Simulation summary

Ta3Nb4 (I4/mmm), -1.6% biaxial strain in the (001) plane by AM05 → density of states within about 0.2 eV of the Fermi energy 1.472 states/eV per atom
Ta<sub>2</sub>WSiC<sub>4</sub> (P3m1, no. 156), -1.6% biaxial strain in the (0001) plane by r2SCAN+SOC → density of states within about 0.2 eV of the Fermi energy 0.453 states/eV per atom, strain energy 7.468 meV per atom, ⟨σ<sub>∥</sub>⟩ (tension positive) -5.940 GPa
Ti<sub>6</sub>N (P-31m, no. 162) by LDA → density of states within about 0.2 eV of the Fermi energy 0.928 states/eV per atom
HfMoSn (I4/mmm, no. 139), on the lattice of HfNbSn by HSE06 → density of states within about 0.2 eV of the Fermi energy 0.494 states/eV per atom
CaZn<sub>4</sub> (I4/mmm, no. 139) by MS1 → density of states within about 0.2 eV of the Fermi energy 0.472 states/eV per atom
Pd<sub>2</sub>AsTe (P-6m2, no. 187) by HSE06 → density of states within about 0.2 eV of the Fermi energy 0.456 states/eV per atom, mean Fermi velocity ⟨v<sub>F</sub>⟩ 6.705 10⁵ m/s
Ru2PtIn (I4/mmm) by HSE06 → density of states within about 0.2 eV of the Fermi energy 0.777 states/eV per atom, mean Fermi velocity ⟨v<sub>F</sub>⟩ 3.738 10⁵ m/s
YPdHgGe<sub>2</sub> (I-4m2, no. 119) by r2SCAN+SOC → density of states within about 0.2 eV of the Fermi energy 0.226 states/eV per atom
LaZrCo<sub>2</sub>Si<sub>2</sub> (P-3m1, no. 164), -3% biaxial strain in the (0001) plane, other dimensions held by PBEsol → density of states within about 0.2 eV of the Fermi energy 0.876 states/eV per atom, strain energy 31.36 meV per atom, ⟨σ<sub>∥</sub>⟩ (tension positive) -10.03 GPa
ZrNi6Al (P4/mmm), +1.5% biaxial strain in the (110) plane by HSE06 → density of states within about 0.2 eV of the Fermi energy 0.491 states/eV per atom, strain energy 5.509 meV per atom, ⟨σ<sub>∥</sub>⟩ (tension positive) 4.862 GPa
PdCu2In (P4/mmm) by r²SCAN → density of states within about 0.2 eV of the Fermi energy 0.366 states/eV per atom, mean Fermi velocity ⟨v<sub>F</sub>⟩ 7.784 10⁵ m/s, G<sub>VRH</sub> 44.46 GPa, Young's modulus (Voigt–Reuss–Hill average) 120.7 GPa, stiffness matrix element C11 181.4 GPa, stiffness matrix element C12 125.6 GPa
TaRh<sub>2</sub>B<sub>4</sub> (Immm, no. 71), -1.5% uniaxial strain along [001] by HISS → density of states within about 0.2 eV of the Fermi energy 0.162 states/eV per atom, strain energy 3.616 meV per atom, uniaxial stress (tension positive) -8.332 GPa
V3In (Pm-3n) by r²SCAN → density of states within about 0.2 eV of the Fermi energy 1.818 states/eV per atom
Mn2CoSn (F-43m), +2.4% uniaxial strain along [111], other dimensions held by r²SCAN → density of states within about 0.2 eV of the Fermi energy 0.186 states/eV per atom, mean Fermi velocity ⟨v<sub>F</sub>⟩ 9.023 10⁵ m/s, near-E<sub>F</sub> spin polarization 79.00 %, maximum atom-resolved spin moment 3.938 Bohr magnetons, strain energy 5.478 meV per atom, uniaxial stress (tension positive) 4.738 GPa
Ta<sub>2</sub>Se (P4/nmm, no. 129) by HSE06+D3(BJ) → density of states within about 0.2 eV of the Fermi energy 0.401 states/eV per atom
LaCo<sub>2</sub>Ge<sub>2</sub> (I4/mmm, no. 139) by LDA (VWN) → density of states within about 0.2 eV of the Fermi energy 0.906 states/eV per atom